{"compound": "rhombohedral aluminium trifluoride", "system": "C interstitial", "method": "r²SCAN", "remark": "the spin is unsure; a lower state may be missing", "N_unpaired (q = +2)": 0.0, "N_unpaired (q = +1)": 1, "N_unpaired (q = 0)": 0.0, "N_unpaired (q = -1)": 1, "N_unpaired (q = -2)": 0.0, "C site-projected magnetic moment inside the PAW augmentation sphere, defect charge +1 [Bohr magnetons]": 0.41}
{"compound": "CuNbTe2", "space_group": "P21/m", "system": "r2SCAN structure, axes b < a < c", "method": "HSE06", "average carrier speed at the Fermi level [×10⁵ m/s]": 3.89}
{"compound": "β-trisilicon tetranitride", "system": "substitutional C on the Si site, charge -1, spin 1/2, about C1 symmetry, nucleus: N with 1 C at 1.44 Å and 2 Si at 1.75 to 1.76 Å, 1.44 Å from the atom with the most spin", "method": "HSE06", "remark": "this charge is never the stable one", "p contribution to the site's PAW-sphere spin magnetisation [electrons]": 0.014}
{"compound": "Si32C16O48H32 supercell representing OSG (SiCOH) with one CH2 bridge per three oxygen bridges", "system": "one Cl2 molecule, saddle point at one cell's bottleneck, ring of 8 Si + 1 C + 7 O, center 1.9 Å from the closest atom of the pristine glass, closest contact d(Cl–H) = 2.37 Å", "method": "r2SCAN+rVV10", "remark": "the glass is a bond-switching model; for the intact gas, which may also react with the glass; one of the path's saddles is unconfirmed, so the barrier may be too low", "harmonic vibrational frequency of the guest's highest mode with the glass atoms frozen [cm⁻¹]": 560, "2nd highest harmonic frequency from the guest-only partial Hessian [cm⁻¹]": 270, "3rd highest harmonic frequency from the guest-only partial Hessian [cm⁻¹]": 250, "4th highest guest harmonic frequency in the frozen-host approximation [cm⁻¹]": 170, "5th highest guest harmonic frequency in the frozen-host approximation [cm⁻¹]": 150}
{"compound": "gaseous TeO(OH)⁺", "system": "singlet, cation of: hydroxooxotellurium", "method": "ωB97X-D3(BJ)", "ω_1 (harmonic, 6 modes in ascending order) [cm⁻¹]": 267, "ω_2 (harmonic, 6 modes in ascending order) [cm⁻¹]": 510, "ω_3 (harmonic, 6 modes in ascending order) [cm⁻¹]": 762, "ω_4 (harmonic, 6 modes in ascending order) [cm⁻¹]": 882, "ω_5 (harmonic, 6 modes in ascending order) [cm⁻¹]": 1008, "ω_6 (harmonic, 6 modes in ascending order) [cm⁻¹]": 3714}
{"compound": "the gas-phase dissociative ionization e⁻ + W(CO)5(CNMe) → W(CO)4(CNMe) + CO⁺ + 2 e⁻", "system": "CNMe: methyl isocyanide", "method": "ωB97M-V//ωB97X-D3(BJ)", "remark": "not checked against measurements", "thermochemical threshold at 0 K [eV]": 16.09}
{"compound": "rutile germanium(IV) oxide", "space_group": "P4_2/mnm, #136", "system": "substitutional Ga on the Ge site neighboring the H interstitial, charge state 0, C1 symmetry", "method": "PBEsol at r2SCAN's lattice", "bond length r(H–O) in the defect centre [angstrom]": 1.008, "H···A distance (A = nearest acceptor faced by the defect H, here O) [angstrom]": 1.862}
{"compound": "W(110) with 0.9 I per nm² on its terrace", "system": "etch step *WI3 + *I → WI4(g) (the W is an adatom, and takes I from the terrace), 1.13 nm² cell", "method": "r2SCAN+rVV10", "remark": "not checked against measurements; the open-shell product is less sure", "desorption energy of the gas-phase product from its most stable adsorbed configuration found [eV]": 7.66}